| crystal | case | method | result |
|---|---|---|---|
| initially bare β-Si3N4(10-10), then modified (2 N replaced by 3 O: 0.8 per nm²) | recoil ejection of SiO from the surface, kick along the outward normal to the group SiO as a whole with ligands that it shared with its neighbours, which has 3 Si-N and 1 O-Si bonds to the surface and whose Si lies 1.21 Å below the highest atom, 1.32 nm² cell at 0 K, one trajectory after a recoil of 14.74 eV | r2SCAN molecular dynamics | Δr_max of the slab atoms as the ejected SiO comes clear 1.17 Å |
| initially clean W(110) with 1.2 F atoms added per nm² | recoil ejection of WF from the surface, WF incl. shared ligands, outward surface-normal recoil of 11.43 eV (one trajectory), 10 W-W and 1 F-W surface bonds, W 1.62 Å below the top atom, 0.85 nm² cell, 0 K | r2SCAN molecular dynamics | Δr_max of the slab atoms as the ejected WF comes clear 0.20 Å |
| H-capped Si(110) (one H per top Si) after extra H uptake of 6.4 per nm² | recoil ejection of SiH3 from the surface, COM kick to SiH3 along the outward normal, E_recoil = 5.11 eV, 1 Si-Si bond to slab, group's Si at depth 1.36 Å from topmost atom, A_cell = 1.25 nm², T = 0 K, one run | r2SCAN molecular dynamics | Δr_max of the slab atoms as the ejected SiH3 comes clear 2.43 Å |